DFT results

When a sulfur-on-nitrogen substitution (next to 2 Hf, 2 Nb and 2 Ti) in orthorhombic Hf1 N4 Nb1 Ti2 in Cmmm, no. 65 (1 in every 16 substituted) is calculated with r2SCAN+SOC (remark: doubtful: it includes the strain energy of another functional's geometry), the substitution energy is 2.66 eV.

We ran MGGAC on a neutral phosphorus vacancy (site 4 of 4) in monoclinic Al7 As4 In1 P4 in Pm, no. 6 (32-site supercell) (remark: doubtful) and found that its net spin moment of the cell is 0.333 μB and its largest spin moment on one atom is 0.039 μB.

When substitutional palladium in cubic Mo in Im-3m, no. 229 (1 in every 32 substituted) is calculated with r²SCAN (remark: doubtful), the substitution energy is 0.92 eV.

When a titanium-on-hafnium substitution in cubic Fe4 Hf1 Pt1 in F-43m, no. 216 (1 in every 4 substituted) is calculated with r²SCAN (remark: doubtful), the density of states within about 0.4 eV of the Fermi level is 0.711 states/eV per atom, the spin polarisation near the Fermi level is -54.22 %, the net spin moment of the cell is 38.26 μB and the largest spin moment on one atom is 2.590 μB.

We ran HSE06 on a neutral carbon vacancy (site 3 of 7) in monoclinic C7 Hf3 Nb3 Ti1 in Cm, no. 8 (42-atom cell, μi = μi(pure element)) (remark: doubtful: it includes the strain energy of another functional's geometry) and found that its formation energy is 0.14 eV.

When a platinum-on-copper substitution in tetragonal Be1 Cu2 I4 in I-42m, no. 121 (1 in every 10 substituted) is calculated with SOGGA, the net spin moment of the cell is 0.998 μB and the largest spin moment on one atom is 0.442 μB.

When the (100) surface of Au5Ag2Cu in I4/mmm (8.0 Å film) is calculated with PBEsol, the work function is 4.84 eV.

We ran rMS-RPBEl on a calcium-on-strontium substitution (14-fold site) in monoclinic O1 Si10 Sr10 in C2/m, no. 12 (1 in every 20 substituted) (remark: doubtful: it includes the strain energy of another functional's geometry) and found that its substitution energy is -0.45 eV.